DFT results

r2SCAN+rVV10 with HSE06 band edges predicts that antisite sulfur on the silicon sublattice (S<sub>Si</sub>) in GeSiS<sub>3</sub> in P2<sub>1</sub>/c has a trap level E<sub>t</sub> − E<sub>v</sub> (2-/3-) of 2.35 eV and a trap depth E<sub>c</sub> − E<sub>t</sub> (2-/3-) of 0.55 eV.
hybrid DFT (HSE06) predicts that antisite tin on the tellurium sublattice (Sn<sub>Te</sub>) in Ba<sub>5</sub>SnTe<sub>6</sub> in C2/m (site 4i at 0.26 0 0.74) (remark: further charges may be stable) has a trap level E<sub>t</sub> − E<sub>v</sub> (-/2-) of 1.67 eV and a trap depth E<sub>c</sub> − E<sub>t</sub> (-/2-) of 0.63 eV.
DFT (r2SCAN) predicts that the (001) face of Sr<sub>2</sub>ZnRuO<sub>6</sub> in C2/m (top layer Zn, then O) has an electron work function of 3.97 eV.
hybrid DFT (HSE06) gives a substitutionally disordered alloy of AlSbP (10.9% P) in F-43m an E<sub>c</sub>(L) − E<sub>VBM</sub> of 2.00 eV.